We ran GGA-PBEsol on a neutral O vacancy (site 2 of 4) in Mn2CuAs2O8 in P-1 (26-atom cell, from the pure elements) and found that its defect formation enthalpy ΔH$_{f}$ is 2.29 eV.
We ran MACE-MPA-0 (machine-learned potential) on Na3AgAl2B2S8 in C2 (remark: doubtful: the cell and its end members may not have kept one structure) and found that its E$_{mix}$ (ref. Ag$_{2}$AlBS$_{4}$ and Na$_{2}$AlBS$_{4}$, both I$\bar{4}$) is -1.712 meV per atom.
When Zn substituting for Mg in MgGa2 in I4/mmm (1 in 9) is calculated with PET-OMat-S (machine-learned potential), the substitution energy E$_{sub}$ is 0.29 eV.
When the (10$\bar{1}$1) RaAs$_{2}$O$_{6}$ surface in P$\bar{3}$1m (13.9 Å film) is calculated with GGA-PBEsol, the EA is 3.61 eV.
We ran GGA-PBEsol on CrFe8Ga3 in P1 (far pair) (remark: doubtful) and found that its shortest Cr–Cr distance is 4.119 angstrom.
When the (110) surface of Pd3CuIn2 in P4/mmm (6.9 Å film) is calculated with HSE06 hybrid DFT (remark: doubtful: it includes the strain energy of another functional's geometry), the γ$_{surf}$ is 0.92 J/m^2.
We ran r2SCAN meta-GGA on Mg4PdZn2 in R-3m and found that its density of states N(E) averaged over approximately E$_{F}$ ± 0.2 eV is 0.301 states/eV per atom.
We ran r2SCAN+D3(BJ) on $\mathrm{P_{S}}$ (site 2 of 3) in V$_{2}$Pt$_{2}$S$_{3}$Se$_{5}$ in Cm (1 in 6) and found that its substitution energy E$_{sub}$ is 1.12 eV.